First-principles data

## CsHgBr3 [P63/mmc, hexagonal]
r2SCAN meta-GGA results
ρ_calc: 5.28 g/cc
energy above the convex hull of competing phases: 24 meV atom⁻¹
cohesive energy: 2.20 eV/atom

## CaCuIn2 [Cmcm, orthorhombic]
DFT (PBE) results
ρ_calc: 6.07 g/cc
energy above the convex hull of competing phases: 11 meV atom⁻¹
cohesive energy: 2.84 eV/atom
total DOS at the Fermi energy: 0.316 per eV per atom

## Ti5Sn2S12 [C2/m]
r²SCAN+rVV10 results
ρ_calc: 3.49 g/cc
energy above the convex hull of competing phases: 39 meV atom⁻¹
cohesive energy: 4.87 eV/atom

## Os2TaGa [Fm-3m]
DFT (PBE) results
ρ_calc: 17.24 g/cc
cohesive energy: 7.18 eV/atom
total DOS at the Fermi energy: 0.05 per eV per atom

## CeTa2B2N2 [R-3m, rhombohedral]
DFT (PBE) results
ρ_calc: 11.69 g/cc
energy above the convex hull of competing phases: 128 meV atom⁻¹
cohesive energy: 7.26 eV/atom
total DOS at the Fermi energy: 0.53 per eV per atom

## Sr2AlUO6 [P21/c]
r2SCAN meta-GGA results
ρ_calc: 6.81 g/cc
energy above the convex hull of competing phases: 10 meV atom⁻¹
cohesive energy: 6.39 eV/atom

## Cd2Fe(CN)6 [P-31m]
r2SCAN meta-GGA results
ρ_calc: 3.33 g/cc
energy above the convex hull of competing phases: 177 meV atom⁻¹
cohesive energy: 5.27 eV/atom

## Cs2CaO2 [Ibam, orthorhombic]
DFT (PBE) results
ρ_calc: 4.39 g/cc
energy above the convex hull of competing phases: 100 meV atom⁻¹
cohesive energy: 3.58 eV/atom

## OsInGa2 [Pmn21, orthorhombic]
r2SCAN meta-GGA results
ρ_calc: 9.48 g/cc
cohesive energy: 4.26 eV/atom

## HfFe4Al8 [I4/mmm]
r2SCAN meta-GGA results
ρ_calc: 5.64 g/cc
energy above the convex hull of competing phases: -38 meV atom⁻¹
cohesive energy: 4.49 eV/atom
total DOS at the Fermi energy: 0.41 per eV per atom

## Fe6Co7 [R-3m]
DFT (PBE) results
ρ_calc: 8.16 g/cc
energy above the convex hull of competing phases: 117 meV atom⁻¹
cohesive energy: 4.91 eV/atom
total DOS at the Fermi energy: 1.00 per eV per atom

## NaEu3GdS5 [Cm, monoclinic]
DFT (PBE) results
ρ_calc: 5.41 g/cc
energy above the convex hull of competing phases: 15 meV atom⁻¹
cohesive energy: 4.62 eV/atom
total DOS at the Fermi energy: 0.38 per eV per atom

## ordered Zr0.5Ti0.5NCl [P21/m, monoclinic], spin polarisation off
r²SCAN+rVV10 results
ρ_calc: 3.60 g/cc
cohesive energy: 5.84 eV/atom

## AgBiFe2O5 [P4/mmm]
r²SCAN+rVV10 results
ρ_calc: 7.50 g/cc
cohesive energy: 4.59 eV/atom

## CsNbBr3 [P63/mmc, hexagonal]
DFT (PBE) results
ρ_calc: 4.59 g/cc
energy above the convex hull of competing phases: 151 meV atom⁻¹
cohesive energy: 3.49 eV/atom

## NaCdAs [Pnma, orthorhombic]
DFT (PBE) results
ρ_calc: 4.97 g/cc
energy above the convex hull of competing phases: -86 meV atom⁻¹
cohesive energy: 1.99 eV/atom
total DOS at the Fermi energy: 0.00 per eV per atom